1. trigonal ScZnPS in P3m1: derived from r2SCAN and from the RPA on formation and cohesion (on r2SCAN's orbitals) heat of formation per volume by the RPA 10.69 kJ/cm³
2. tetragonal NiRhAl2 in P4/mmm: derived from r2SCAN and from the RPA on formation and cohesion (on r2SCAN's orbitals) heat of formation per volume by the RPA 10.72 kJ/cm³